| Crystal | Symmetry | Functional | Remark | Energy relative to the ordered Pbcn structure [meV per atom] |
|---|---|---|---|---|
| MgNb2O6 | P2/c | r2SCAN | doubtful: it includes the strain energy of another functional's geometry | 89.65 |